Simulation summary

C20H28O4 in P-1 | SCC-DFTB+LJ (tight binding) (remark: doubtful) | average electron effective mass: 8.75 m_e
TlVF6 in R-3 | DFT-PBEsol (remark: doubtful) | average electron effective mass: 3.50 m_e
vacancy-ordered double perovskite Rb2SeBr6 in Fm-3m, at 8 GPa | DFT-HSE06 | average electron effective mass: 0.23 m_e
triclinic iodine(III) chloride (ICl₃) in P1̄ | r2SCAN+D3(BJ) (remark: doubtful) | average electron effective mass: 0.61 m_e
tetragonal Ga1 Ge1 Na1 Se4 in I4̄ | DFT-HSE06 (remark: doubtful) | average electron effective mass: 0.29 m_e
trigonal Al1 Fe1 H6 Na1 in P312, +1.5% biaxial strain in the (0001) plane, other dimensions held | WC | average electron effective mass: 1.14 m_e
monoclinic CBr4 in C2/c, at 6 GPa | DFT (LDA) | average electron effective mass: 1.55 m_e
triclinic C₈H₁₀N₁₄O₄ in P1̄, -2% biaxial strain in the (001) plane | r2SCAN+D3(BJ) (remark: doubtful) | average electron effective mass: 3.05 m_e
Pb3Cd3SSe5 in P3m1 | DFT-PBEsol (remark: doubtful: the gap is so narrow that the bands may be inverted) | average electron effective mass: 0.19 m_e
orthorhombic Cl2 O1 Zn2 in Fddd, +1% uniaxial strain along [001] | DFT-r2SCAN | average electron effective mass: 0.32 m_e
orthorhombic C₁₄H₉I in Pnma, at 6 GPa | vdW-DF2 (remark: doubtful: the result may have an error that comes from the set-up or the analysis) | average electron effective mass: 1.00 m_e
Fr3KBr4 in Cmmm, -3% uniaxial strain along [010] | rSCAN | average electron effective mass: 0.35 m_e
C6H6N4O2 in P-1, +2% biaxial strain in the (100) plane, other dimensions held | r2SCAN+D3(BJ) (remark: doubtful) | average electron effective mass: 2.46 m_e
orthorhombic selenium(VI) oxide (SeO₃) in Cmcm | DFT-r2SCAN | average electron effective mass: 0.76 m_e
alpha-plumbous oxide in P4/nmm, +2% uniaxial strain along [100] | DFT (LDA) | average electron effective mass: 0.29 m_e
Cu4ScInAl2S4Se4 in C2 | DFT-PBEsol | average electron effective mass: 0.16 m_e
monoclinic As1 F1 O1 in Cc, +3% biaxial strain in the (100) plane | TASK | average electron effective mass: 1.06 m_e
monoclinic Br4 I2 K2 Ti1 in C2/m | DFT-r2SCAN (remark: doubtful) | average electron effective mass: 2.08 m_e
trigonal Mg1 Pb5 Se1 Te5 in P3m1 | DFT-HSE06 | average electron effective mass: 0.22 m_e
trigonal Br2 Cl4 Sn3 in P3̄m1 | GLLB-SC | average electron effective mass: 0.67 m_e
orthorhombic Ni1 S1 Si1 in Pca2₁, on the lattice of PtSiS | DFT-HSE06 (remark: doubtful) | average electron effective mass: 0.23 m_e
orthorhombic C₄H₆N₂S₂Sn in Pmmn, at 1 GPa | rVV10 | average electron effective mass: 0.71 m_e
Be4MgTe5 in I-4m2 | mBJ | average electron effective mass: 0.41 m_e
triclinic C₁₄H₄S₁₂ in P1̄ | rVV10 (remark: doubtful) | average electron effective mass: 2.46 m_e